Calculated properties

PBEsol gives the (110) surface of Nb3Mo4 (C2/m) (9.2 Å film) (remark: doubtful: it includes the strain energy of another functional's geometry) an E_surf of 3.33 J/m2.

r2SCAN gives rhombohedral InScO3(0001) surface (R-3, no. 148) (4.8 Å thick film) an E_surf of 1.43 J/m2.

LDA predicts that trigonal AlGaIn2Sb4(11-20) surface (P3m1, no. 156) (8.9 Å thick film) (remark: doubtful: it includes the strain energy of another functional's geometry) has an E_surf of 0.51 J/m2.

PBE predicts that eta-Sn4Au(001) surface (Ccce, no. 68) (13.1 Å thick film) has an E_surf of 0.45 J/m2.

SCAN predicts that antifluorite Li2Se(111) surface (10.3 Å thick film) has an E_surf of 0.35 J/m2.

revTPSS gives cubic KCsSe(110) surface (F-43m, no. 216) (5.7 Å thick film) (remark: doubtful: it includes the strain energy of another functional's geometry) an E_surf of 0.13 J/m2.

PBE predicts that hexagonal SnMn3(0001) surface (P63/mmc, no. 194) (4.2 Å thick film) (remark: doubtful: it includes the strain energy of another functional's geometry) has an E_surf of 1.55 J/m2.

optB88-vdW gives monoclinic InAg3(100) surface (C2/m, no. 12) (10.1 Å thick film) (remark: doubtful: it includes the strain energy of another functional's geometry) an E_surf of 0.81 J/m2.

SevenNet-0+D3(BJ) (machine-learned potential) predicts that rhombohedral KO3Br(11-20) surface (R3m, no. 160) (11.8 Å thick film) has an E_surf of 0.27 J/m2.

PET-MAD-S 1.6 (machine-learned potential) gives tetragonal InScN2(110) surface (P4/mmm, no. 123) (4.6 Å thick film) an E_surf of 1.08 J/m2.

PET-OMat-S (machine-learned potential) predicts that tetragonal WGeSi(100) surface (I4mm, no. 107) (6.6 Å thick film) has an E_surf of 2.21 J/m2.

PBE predicts that monoclinic GeSiO4(010) surface (P21/c, no. 14) (8.7 Å thick film) has an E_surf of 0.84 J/m2.

r2SCAN gives cubic Al3Ir(111) surface (Pm-3m, no. 221) (8.9 Å thick film) (remark: doubtful: it includes the strain energy of another functional's geometry) an E_surf of 1.02 J/m2.

PET-OMat-S (machine-learned potential) gives tetragonal AlTi(100) surface (P4/nmm, no. 129) (9.8 Å thick film) an E_surf of 1.56 J/m2.

PBE gives cubic Fe(001) surface (Fm-3m, no. 225) (11.9 Å thick film) (remark: doubtful: it includes the strain energy of another functional's geometry) an E_surf of 3.39 J/m2. Experimentally, Fe (Im-3m) has a mean surface energy of 2.1 J/m² (generally measured just below the melting point).

r2SCAN+rVV10 gives FeB-type HfSi(100) surface (13.8 Å thick film) (remark: doubtful: it includes the strain energy of another functional's geometry) an E_surf of 2.82 J/m2.